Crystal, Space group, Functional, CBM effective mass [m_0]
Ca₃BaF₈, Pm-3m, r2SCAN meta-GGA, 0.61
TaCr₃Ag₂S₈, P2/m, r2SCAN meta-GGA, 0.99
Mo₂Er₅O₁₂, C2, r²SCAN+U, 3.00
RhLi₂Rb₃F₉, P-3m1, r2SCAN meta-GGA, 23.00